Q: What does hybrid DFT (HSE06) give for SrPt3Al2 (space group P6/mmm)?
A: The ΔHf is -1.17 eV atom⁻¹.

Task: estimate the DFT (r2SCAN) result for BaZn (space group P4/mmm).
Answer: DOS near EF (about ±0.4 eV) 0.812 states/eV per atom, direction-averaged Drude plasma frequency 4.950 eV, Drude plasma frequency for light polarized in the basal plane 4.959 eV, Drude plasma energy ħω_p along the c axis 4.932 eV, mean ρ0 × λ over crystal directions 13.62 10⁻¹⁶ Ω m² and ρ0λ within the basal plane 13.57 10⁻¹⁶ Ω m²

Task: estimate the BEEF-vdW result for ZnTe (space group P6422) (-1.2% biaxial strain in the (11-20) plane).
Answer: E_strain 2.281 meV/atom and ⟨σ∥⟩ (tension positive) -1.061 GPa

Task: estimate the DFT (PBEsol) result for LiScNiSn (space group F-43m).
Answer: frequency of the lowest Γ-point optical mode (negative values denote imaginary frequencies) 170.7 cm-1 and optical birefringence (extraordinary minus ordinary) 0.000

Q: What does DFT (r2SCAN) give for HfAu2 (space group P6/mmm)?
A: The DOS near EF (about ±0.2 eV) is 0.441 states/eV per atom and the average vF is 6.648 10⁵ m/s.

Q: What does AK13 give for BeZnSn2As4 (space group I-4) (remark: doubtful)?
A: The electron effective mass m* is 0.11 m₀.

Task: estimate the r2SCAN+D3(BJ) result for MgZn2Sc2O6 (space group R3m).
Answer: orientationally averaged effective hole mass (harmonic average) 1.035 m₀

Task: estimate the hybrid DFT (HSE06) result for Zr2MoAu (space group P4/mmm) (+2.25% shear strain between [100] and [001]).
Answer: computed band gap 0.00 eV

Q: What does r2SCAN+rVV10 give for La3FeSb (space group P4mm)?
A: The volume is 28.2 Å^3/atom.

Task: estimate the DFT (PBEsol) result for LiAu2Si (space group Fm-3m).
Answer: elastic stiffness c44 52.31 GPa, direction-averaged Drude plasma frequency 6.741 eV, mean ρ0 × λ over crystal directions 10.92 10⁻¹⁶ Ω m² and Hill-averaged Poisson ratio 0.385

Task: estimate the PET-MAD-S 1.6 (machine-learned potential) result for vacancy-ordered double perovskite cesium tellurium iodide.
Answer: volume 46.2 Å^3/atom

Task: estimate the DFT (r2SCAN) result for CsCl-type MnPd (biaxial ε∥ = -2%, (110) plane) (remark: not the ground state).
Answer: frequency of the lowest Γ-point optical mode (negative values denote imaginary frequencies) 194.6 cm-1